- amorphous indium-zinc oxide (1:1 In:Zn), O atom (bonded to 3 In and 1 Zn; 3.16 Å from the defect) at an O vacancy holding one H (charge +1; as H on metal; the missing O was bonded to 3 In; nearest metals In at 1.9 Å, In at 2.3 Å, In at 2.6 Å, Zn at 3.3 Å and Zn at 3.3 Å): HSE06 on r2SCAN geometries (remark: such values missed their lab check; a learned potential made the glass; includes a lasting rearrangement of the glass) C_Q(¹⁷O) 2.86 MHz
- beta-gallium sesquioxide in C2/m, C_O-Ti_Ga associate, charge 0, spin 1/2, on the Ga site with 6 O at a mean 2.00 Å and the O site with 3 Ga at a mean 1.87 Å, about Cs symmetry, nucleus: Ti with 1 C at 1.91 Å and 5 O at 1.92 to 2.15 Å, part of the defect, 1.91 Å from the atom with the most spin: r2SCAN on HSE06 geometries (remark: transition-metal guests' couplings missed their lab check; this charge is never the stable one; the orbital term is left out, and may be large; in a test radical the isotropic part was over 25% off the all-electron value) ⁴⁷Ti anisotropic hyperfine coupling b (A∥ = a + 2b) 2.52 MHz
- amorphous In-Ga-Zn-O (In:Ga:Zn = 2:1:2), O atom (bonded to 2 In and 1 Ga at 1.85 to 2.16 Å), defect-free, quenched sample 6: HSE06 on r2SCAN geometries (remark: such values missed their lab check; a learned potential made the glass) C_Q(¹⁷O) 4.84 MHz
- Si diffusion along the symmetrical [1-10] tilt boundary (Σ = 3, (112) boundary plane) in face-centred cubic Al: PBEsol (remark: the same calculation in r2SCAN missed its lab check) energy difference between substitutional Si and the most stable state of Si there 0.00 eV, excess energy of the Si_Al–V_Al defect complex over the most favorable Si state there 0.49 eV, energy of the Si interstitial/interstitialcy relative to the lowest-energy Si configuration there 0.37 eV
- hydroxyl-covered hexagonal La2O3(0001) bearing 10.0 OH groups per square nanometer, Al atom (in AlCl; bonded to Cl, and to 3 O of the surface) of the adsorbed product of the step O-H* + O-AlMeCl* → (O)2AlCl* + CH4 (earlier: AlMe2Cl monomer binds at O-H and loses Me as CH4), coverage 0.83 per nm²: PBEsol ΔSCF on r2SCAN+rVV10 geometries (remark: not checked against measurements; one of several forms of this termination; the surface is metastable, as it has a lower form; the product may have lower forms; a little less sure, as it converged slowly) Al 2p3/2 CLS (reference: Al bonded to 2 C and Cl in AlMe2Cl gas) -3.83 eV
- the gas-phase protolysis Nb((CH3)3CN)(N(CH3)2)3 + CH3CH(CH3)OH → Nb(CH3CH(CH3)O)((CH3)3CN)(N(CH3)2)2 + HN(CH3)2: PW6B95-D3(BJ)//ωB97X-D3(BJ) (remark: the same calculation in ωB97M-V missed its lab check on transition metals' reaction enthalpies) ΔHr(T = 298 K) -64.0 kJ/mol
- 4H-carborundum in P6_3mc, O_C-Vac_C associate, on the hexagonal site of C and the quasi-cubic site of C, net spin 0 μB at charge 0 and 1 μB at charge -1, in a metastable form at charge 0: r2SCAN (remark: such energies were too low in their lab check) vertical photoionization energy for electron emission from charge state -1 0.47 eV, Eem for hole capture at q = -1 (vertical, if radiative) 2.14 eV
- amorphous In-Ga-Zn oxide (In:Ga:Zn = 4:1:1), O atom (bonded to 3 In and 1 Zn; 2.96 Å from the defect) at an O vacancy (charge 0; the missing O was bonded to 3 In and 2 Zn; nearest metals In at 1.5 Å, In at 2.3 Å, In at 2.4 Å, Zn at 2.4 Å and Zn at 2.5 Å): r2SCAN (remark: such values missed their lab check; a learned potential made the glass) C_Q(¹⁷O) -1.98 MHz, η (EFG) 0.77
- amorphous indium-zinc oxide (5:1 In:Zn), O atom (neighbours In at 2.22 Å (which has 6 O), In at 2.22 Å (5 O), In at 2.25 Å (6 O), In at 2.29 Å (5 O); 2.43 Å from the defect) at an O vacancy (charge +2; the missing O was bonded to 3 In; nearest metals In at 2.3 Å, In at 2.4 Å, In at 2.4 Å, In at 3.2 Å and In at 3.5 Å), 1 eV broadening, energy scale calibrated to ZnO's measured peak: r2SCAN with a full core hole (remark: not checked against measurements; a learned potential made the glass) peak absorption cross section at the oxygen K edge (1st peak out of 3) 1.28 Mb, O K-edge XAS intensity at the top of peak 2 of 3 (as a cross section) 0.61 Mb, oxygen K-edge X-ray absorption cross section at peak 3 of 3 0.65 Mb
- amorphous InGaZnO4 of low density (5.24 g/cm³), O atom (neighbours Ga at 1.82 Å (which has 5 O), Ga at 1.89 Å (4 O), In at 2.09 Å (5 O)), defect-free, quenched sample 7, rearranged to a lower form, 1 eV broadening, energy scale calibrated to ZnO's measured peak: r2SCAN with half a core hole (remark: such values missed their lab check; a learned potential made the glass) O K-edge absorption threshold (taken at a cross-section of 0.25 Mb) 532.52 eV, center of gravity of the O K-edge absorption from 528 to 548 eV 539.34 eV, energy position of peak 1 of 2 in the O K-edge X-ray absorption near-edge structure 535.3 eV, absorption peak position E_peak at the O K edge (peak 2 of 2) 538.9 eV
- amorphous indium-gallium oxide (1:5 In:Ga), O atom (neighbours Ga at 1.88 Å (which has 4 O), Ga at 1.89 Å (4 O), Ga at 1.98 Å (4 O); 2.21 Å from the defect) at an O vacancy (charge +2; the missing O was bonded to 1 In and 2 Ga; nearest metals Ga at 2.1 Å, Ga at 2.4 Å, In at 2.5 Å, Ga at 3.6 Å and Ga at 3.6 Å), 1 eV broadening, energy scale calibrated to ZnO's measured peak: r2SCAN with half a core hole (remark: such values missed their lab check; a learned potential made the glass; includes a lasting rearrangement of the glass) O K-edge absorption threshold (taken at a cross-section of 0.25 Mb) 532.61 eV, center of gravity of the O K-edge absorption from 528 to 548 eV 538.69 eV, energy position of peak 1 of 2 in the O K-edge X-ray absorption near-edge structure 534.9 eV, absorption peak position E_peak at the O K edge (peak 2 of 2) 538.4 eV
- bond scission in cyclo[CH(SiI)CHCHCHCH]* giving (Cp)* and SiI* on the Si-terminated (210) facet of HfSi (cell edges b < c < a): optB88-vdW//rev-vdW-DF2 (remark: the same calculation in rev-vdW-DF2 missed its lab check; the saddle has no imaginary mode on a rigid slab) energy barrier for the surface reaction from the adsorbed initial state 0.52 eV
- cubic Si (elemental silicon) in Fd-3m, interstitial W in the core of the full 60° dislocation, Burgers vector 1/2⟨110⟩, line along ⟨110⟩, glide plane (111), core structure: glide set, with a 5/7 ring and its core atoms paired along the line, one defect per 15.4 Å of line: r2SCAN W nearest-neighbour distance at the dislocation core (q = 0) 2.40 Å, q_Löwdin(W) at the dislocation core, defect charge q = 0 0.18 e, distance r from the core center, most stable site, charge state 0 5.0 Å, ΔV/V (Voronoi) of its most favorable site in the clean core (q = 0) 2.0 %
- the reaction Mo(C6H6)2(g) + 13/2 N2H4(g) → MoN(s) + 12 HCN(g) + 13 H2(g): rev-vdW-DF2 (remark: this method missed its lab check, putting depositions too far uphill) ΔEel for the reaction 11.70 eV, reaction free energy at 200 °C with each gas at 1 bar -3.84 eV, reaction free energy at 300 °C with each gas at 1 bar -6.32 eV, reaction free energy at 400 °C with each gas at 1 bar -8.84 eV
- V_O plus 2 N replacing 2 neighboring O, near the a-Al2O3/a-InGaZnO4 heterointerface, 1.2 Å into the amorphous Al2O3 from interface 1: HISS (remark: one site in one model; a metastable level in HSE06; the defect moves or rebonds away from this site; includes a wider rearrangement of the stack; an unsure charge correction; the same calculation in HSE06 missed its lab check) (+4/+3) charge transition level above the VBM of amorphous InGaZnO4 2.22 eV
- reaction [ReO3(OH)(H2O)] + H3PO4 ⇌ [ReO3(H2PO4)(H2O)2] in aqueous solution, ligand, in any protonation state: phosphate: ωB97M-V/SMD//B3LYP-D4 with no outer waters (remark: not checked against measurements, and ωB97M-V/SMD's mean absolute error on binding constants is 9.3 log units) log K at 25 °C -1.3, standard reaction Gibbs energy at 25 °C 7.5 kJ/mol
- Co diffusion along the coincidence interface of Cu(111) with two sheets of 2H-MoS2, matched at 19:12 surface cells, rotated by 6.6°, MoS2 strained by -0.2% and -0.2%: r2SCAN+rVV10 (remark: the same calculation in r2SCAN missed its lab check; an idealized interface) solute segregation energy from the preferred site in bulk copper (negative for binding) -0.03 eV
- SiIN(C(CH3)(NCH(CH3)2))(CH(CH3)2)* → SiN(C(CH3)(NCH(CH3)2))(CH(CH3)2)* + I* on Ni/Si-terminated NiSi(010) (axes b < a < c): harmonic transition-state theory on r2SCAN+rVV10//rev-vdW-DF2 (remark: the same calculation in rev-vdW-DF2 missed its lab check on barriers) base-10 logarithm of the forward reaction rate constant in s⁻¹ at 200 °C 11.6, base-10 logarithm of the forward reaction rate constant in s⁻¹ at 300 °C 11.8, base-10 logarithm of the forward reaction rate constant in s⁻¹ at 400 °C 12.0
- hexagonal Co (cobalt metal) in P6_3/mmc, (20-23) face, unreconstructed, terrace ending in a close pair of planes, vicinal to (10-11), second lowest-energy edge termination in PBEsol, whose least coordinated atom is Co with 7 neighbours: r2SCAN+rVV10 on rescaled PBEsol geometries (remark: not checked against measurements; a single point with large forces left, so relaxing it would change the energy) surface energy 2.97 J m-2 [measured: Co (Fm-3m): mean surface energy 1.95 J/m² (solid at melting point)]
- Cl-modified Mo(110) (4.8 Cl nm⁻² added to the bare surface), recoil ejection of Mo from the surface, kick along the outward normal to the Mo atom, which has 10 Mo-Mo and 2 Mo-Cl bonds to the surface and lies 1.82 Å below the highest atom, 0.84 nm² cell at 0 K, one trajectory after a recoil of 9.989 eV: r2SCAN molecular dynamics strongest attractive force pulling the molybdenum atom back towards the surface 6.06 eV/Å, upward displacement of the Mo atom at maximum force 0.85 Å, ejection angle from the surface normal as the Mo clears the surface 46 °, lateral KE of the ejected Mo as it comes clear 0.18 eV, kinetic energy of the substrate when Mo clears the surface 1.66 eV, maximum atomic displacement in the slab as the Mo atom clears the surface 1.36 Å
- S adsorbed on free-standing single-layer InSe: rev-vdW-DF2 stable charge state at midgap Fermi level 0.00 e
- SiH2CH3 adsorbed on Si-terminated tetragonal WSi2(112) precovered with 12.9 O per nm², 1.24 nm² cell: rev-vdW-DF2 (remark: the surface itself rearranges; may include a further rebuilding of the surface) shortest silicon-silicon bond from adsorbate to surface 2.41 Å, d_C–H of the adsorbed species 1.10 Å, d_C–Si of the adsorbed species 1.87 Å, longest intra-adsorbate Si-H bond length 1.58 Å
- Au in Fm-3m, Zr on Au's site at the coherent twin boundary on (111): RPBE on rescaled r2SCAN geometries (VASP) (remark: not checked against measurements) segregation energy at the site closest to the fault plane (negative = bound) 0.035 eV, minimum segregation energy among sites near the fault, negative if attractive -0.005 eV
- amorphous gallium-zinc oxide (5:1 Ga:Zn), 12 non-hydroxyl O atoms (those within 4 Å of the defect) at interstitial H (charge +1; as a hydroxyl; nearest metals Ga at 2.4 Å, Ga at 2.4 Å, Ga at 2.8 Å, Ga at 3.0 Å and Ga at 3.1 Å): r2SCAN (remark: not checked against measurements; a learned potential made the glass; without the cell's charged background, about 0.2 eV higher per unit of positive charge) mean initial-state ΔEB(O 1s) relative to the same atoms with no defect 0.20 eV